We ran TASK on C4H7BrINS2 [Cc] (at 3 GPa) and found that its computed min. direct gap is 3.001 eV.
We ran HSE06+D3 on CTe2 [#60] (+1.2% biaxial strain in the (001) plane) and found that its computed min. direct gap is 1.696 eV.